{"compound": "MgMn2Al5", "space_group": "I4/mmm", "method": "SevenNet-0 (machine-learned potential)", "ΔH_f [eV per atom]": -0.15}